{"compound": "B-type gadolinium oxide", "method": "PBEsol", "highest spin moment of any atom [μB]": 6.851}
{"compound": "Cd₃Mg₂S₄Se", "space_group": "Imm2", "method": "PBEsol", "polycrystalline shear wave velocity [km/s]": 2.058, "θD^el [K]": 237.7}